- Ga2SSe2 (space group Cc, No. 9), neutral selenium vacancy defect (site 1 of 2), 30-atom supercell, elemental reference states: r2SCAN+rVV10 (remark: doubtful: it includes the strain energy of another functional's geometry) E_f 3.03 eV
- Pb3SnS4 (space group Amm2, No. 38), neutral tin on the sulfur site (next to 5 Pb), 24-atom supercell, elemental reference states: r2SCAN+rVV10 E_f 3.44 eV
- VPd9Zn2 (space group P4/mmm, No. 123), neutral vanadium vacancy defect, 48-atom supercell, elemental reference states: PET-OMat-S (machine-learned potential) E_f 2.48 eV
- Ba3Y2MoO9 (space group P-3m1, No. 164), neutral yttrium on the barium site (site 1 of 2), 30-atom supercell, elemental reference states: vdW-DF-cx (remark: doubtful: it includes the strain energy of another functional's geometry) E_f 1.99 eV